Calculated properties

Crystal	Symmetry	System	Theory	Remark	Result
tetragonal PdCoLaSb2	P4/nmm	(1 1 0)-oriented surface, film thickness 6.8 Å	r²SCAN+rVV10	-	surface energy γ 1.25 J m-2
orthorhombic Ir2Nb3Ti3	Pmm2	neutral Ti vacancy (site 2 of 2), 32-atom supercell, referenced to the pure elements	HSE06 hybrid DFT	doubtful: it includes the strain energy of another functional's geometry	energy of formation 3.24 eV
tetragonal La2AsSb	P4/mmm	(1 1 0)-oriented surface, film thickness 9.4 Å	r2SCAN meta-GGA	-	surface energy γ 0.55 J m-2
tetragonal Ti2SiAs3	P-4m2	neutral As vacancy (8-fold site), 48-atom supercell, referenced to the pure elements	r2SCAN meta-GGA	-	energy of formation 1.50 eV